[r2SCAN with HSE06's opening] amorphous SiO2/largely crystalline HfO2 with an oxide layer whose cations are 75% Y and 25% Sr (remark: a learned potential made the glass): calculated Eg(slab) = 4.872 eV
[r2SCAN with HSE06's opening] amorphous SiO2/largely crystalline HfO2 carrying 3.6×10¹⁴ cations/cm² of La oxide as a layer (remark: a learned potential made the glass; this method failed its lab check): calculated Eg(slab) = 5.023 eV